First-principles data

Task: estimate the r2SCAN+rVV10 result for the band of the O-H stretch of weakly hydrogen-bonded OH bonded to Si (one mode per cell) on α-cristobalite SiO₂(101) with a trimethylsiloxy grafting density of 2.4 nm⁻² and 2.4 OH groups per nm² (1.6 nm² cell) (remark: such values missed their lab check in r2SCAN+rVV10; one of several forms of this termination).
Answer: band position (harmonic approximation) 3794 cm^-1 and harmonic wavenumber after deuteration (H → D) 2763 cm^-1

Q: What does r2SCAN + spin-orbit coupling give for orthorhombic SrSn₄ [Cmcm] (r2SCAN structure, axes a < c < b)?
A: The G/A (ballistic) across (001) is 0.422 ×10¹⁵ S/m², the G/A (ballistic) across (100) is 0.544 ×10¹⁵ S/m², the G/A (ballistic) across (010) is 0.439 ×10¹⁵ S/m², the G/A (ballistic) across (110) is 0.535 ×10¹⁵ S/m², the G/A (ballistic) across (101) is 0.510 ×10¹⁵ S/m² and the G/A (ballistic) across (011) is 0.420 ×10¹⁵ S/m².

Q: What does HSE06 on r2SCAN geometries give for a Ga atom (bonded to 4 O; 3.63 Å from the defect) at an O vacancy holding one H (charge +1; as H on metal; the missing O was bonded to 1 In, 1 Ga and 2 Zn; nearest metals Zn at 1.7 Å, Zn at 1.9 Å, Ga at 2.2 Å, In at 2.5 Å and Zn at 3.1 Å) in amorphous InGaZnO4 of low density (4.75 g/cm³) (remark: such values missed their lab check; a learned potential made the glass)?
A: The ⁷¹Ga NMR quadrupolar coupling parameter C_Q is 15.6 MHz.

Q: What does PBEsol + spin-orbit coupling + Landauer transport give for the asymmetric 33.6° grain boundary (-2 -13 5)/(-3 -3 2) (Σ33) in CsCl-type IrAl (remark: the same calculation in r2SCAN missed its lab check on pure metals' clean boundaries; a lower structure may exist; a form of nearly equal energy has another resistance; may not be converged)?
A: The area-normalized resistance is 8.69 fΩ m², the 1 − T̄ for electrons incident from the (2̄ 1̄3 5) grain (T̄ = mean transmission probability) is 73.1 %, the 1 − T̄ for electrons incident from the (3̄ 3̄ 2) grain (T̄ = mean transmission probability) is 72.5 % and the area-normalized Landauer conductance is 0.08380 ×10¹⁵ S/m².

Q: What does r2SCAN+rVV10 give for the reaction B-O + H2O → B-OH + H-O of one molecule with one B-O bond in BSG dielectric containing four boron atoms per 15 silicon atoms (represented by Si₃₀B₈O₇₂) (at one 1.37 Å bond picked for a low transition state, with the attacked B bonded to 3 O, and the leaving O to 1 B and 1 Si at an angle of 124° to the bond, with the molecule beside it, before it reacts) (remark: the glass is a bond-switching model)?
A: The r(B_attacked–O_leaving) is 1.42 Å, the r(B_attacked–O_molecule) is 1.71 Å, the O(molecule)–H(transferred) distance is 0.98 Å and the leaving O–transferred H separation is 2.43 Å.

Task: estimate the r²SCAN result for cubic calcium fluoride (CaF₂) [Fm3̄m] (fluorite-type structure, in shear on (001) along [100], other stresses relaxed).
Answer: length of the most stretched Ca–F bond at 0% shear strain 2.353 Å, length of the most stretched Ca–F bond at 1.4% shear strain 2.362 Å, length of the most stretched Ca–F bond at 3.5% shear strain 2.374 Å, length of the most stretched Ca–F bond at 7% shear strain 2.397 Å, length of the most stretched Ca–F bond at 10.5% shear strain 2.421 Å and length of the most stretched Ca–F bond at 14% shear strain 2.447 Å

Q: What does ωB97M-V//ωB97X-D3(BJ) give for SiFClI⁻ formation by gas-phase elimination of atomic Br from SiFClBrI⁻ (remark: not checked against measurements)?
A: The E_diss at 0 K is 2.04 eV.

Task: estimate the rev-vdW-DF2 result for AlH(dmap) adsorbed on Al/Ni-terminated NiAl(110) (dmap: 1-dimethylamino-2-propoxide).
Answer: minimum bond length from adsorbed-species aluminum to surface nickel 2.35 Å, d_min(Al_ads-Al_surf) 2.86 Å, minimum bond length from adsorbed-species oxygen to surface aluminum 1.93 Å, longest C–C bond in the adsorbed species 1.53 Å, length of the Al–O bond in the adsorbed state 1.86 Å and length of the C–O bond in the adsorbed state 1.44 Å